Calculated properties

At the DFT (r2SCAN) level, Ra2ThO4 (Pbam) shows a DOS effective mass m<sub>d</sub>* of the conduction band of 0.50 m_0, an effective density of states at the conduction band edge at 300 K of 9e+18 per cm³, a CB1–CB2 separation of 0.68 eV, a hole effective mass m<sub>h</sub>* of 4.7 m_0, a m<sub>h</sub>* (DOS) of 9.6 m_0 and a N<sub>V</sub> (300 K) of 7.5e+20 per cm³. According to DFT (r2SCAN), RbAlBP2O8(OH) (P21/c) has a C<sub>44</sub> of 31.0 GPa, a C<sub>55</sub> of 38.6 GPa, a C<sub>66</sub> of 60.6 GPa, a C<sub>15</sub> of 14.7 GPa, a C<sub>25</sub> of 18.7 GPa and a C<sub>35</sub> of 9.1 GPa.